Simulation summary

crystal, case, functional, remark, result
α-cristobalite SiO2(101) with 4.9 single silanols per nm², "reaction O-GaEt2* + H2O2 → O-GaEt(OOH)* + C2H6 (co-reactant's ligand exchange; following O-H* + GaEt3 → O-GaEt2* + C2H6; the grafted Ga is bonded to one O and one OH of the surface), 1.63 nm² cell", HSE06-D3(BJ)//r²SCAN+rVV10 with a ωB97M-V cluster correction, r2SCAN+rVV10 missed its lab check on barriers, "transition-state energy above the adsorbed reactants 1.29 eV; barrier height measured from the separated reactants 0.52 eV; reverse activation barrier Ea,r with respect to the adsorbed products 1.36 eV"
(2×1)-reconstructed Ge(100) surface with each dimer atom capped by a single H, "etch step (*Ge)2(*GeH)GeBr + HF(g) → (*Ge)2GeBrF + *GeH2 (HF breaking the Ge-Ge dimer bond), 1.28 nm² cell", HSE06-D3(BJ)//r²SCAN+rVV10 with a ωB97M-V cluster correction, r2SCAN+rVV10 missed its lab check on barriers, intrinsic activation barrier (referenced to the adsorbed reactants) 1.70 eV; energy of the transition state with respect to the infinitely separated reactants 1.40 eV; activation energy of the reverse reaction 1.83 eV